Computed values

compound, symmetry, system, method, remark, result
Ta4BaO6, P4/mmm, (001) face, r2SCAN meta-GGA, -, surface energy γ 1.20 J/m2
Mn5GeSi2, Cmcm, (111) surface, r2SCAN+rVV10, -, surface energy γ 2.00 J/m2
ZrMg2O4, C2/m, -, r2SCAN meta-GGA, -, density 3.76 g/cm3; energy above the convex hull of competing phases 98 meV atom⁻¹; atomization energy per atom 6.13 eV per atom
InBi2S4, Pbam, -, r2SCAN+rVV10, -, density 6.50 g/cm3; energy above the convex hull of competing phases 115 meV atom⁻¹; atomization energy per atom 3.28 eV per atom; density of states at the Fermi level 0.42 per eV per atom
CuAlTeSe, Cc, "(010) surface, atoms: as cut, against: CdTe", "band alignment (HSE06, as a correction to r2SCAN+rVV10)", -, HSE06 CBO vs. CdTe 1.13 eV; valence-band discontinuity ΔEv seen by holes from CdTe (HSE06 hybrid functional) -0.49 eV; minimum band offset relative to CdTe (HSE06) -0.49 eV
CaCu5-type LaNi5, P6/mmm, "double counting: fixed, kelvin: 600", r2SCAN+DMFT at 600 K with a fixed double counting, -, magnetic-ion contribution to the states at the poorer edge of the DMFT gap (0 if there is no gap or a wide band sets it) 0.00 %
MnCo8, I4/mmm, -, r2SCAN meta-GGA, -, Fermi velocity (RMS average) 5.31 10⁵ m/s; plasma frequency along the a axis 6.14 eV; unscreened plasma frequency along b 6.14 eV; intraband plasma frequency for c-axis polarisation 6.49 eV
GdBaCl5, C2/c, -, r2SCAN+rVV10, the magnetic order is undecided, maximum atomic magnetic moment μ_max 6.96 μB; magnetization 0.46 T; energy of the lowest non-ferromagnetic order relative to the ferromagnetic state 0.0 meV per magnetic atom
Ti2PSe2, R-3m, -, r2SCAN+rVV10, -, density 4.94 g/cm3; energy above the convex hull of competing phases 14 meV atom⁻¹; atomization energy per atom 5.06 eV per atom; density of states at the Fermi level 0.40 per eV per atom
ZnZr2, I4/mmm, (116) face, r2SCAN meta-GGA, -, surface energy γ 1.79 J/m2
ordered NaBr0.5Cl0.5, R-3m, (10-17) face, r2SCAN+rVV10, -, surface energy γ 0.37 J/m2
LiNa3TeO5, P-1, "(110) face, atoms: as cut", band alignment in G0W0 (on r2SCAN's bands), -, quasiparticle ionisation energy (IE) from G_0W_0 7.33 eV; G0W0 electron affinity 1.69 eV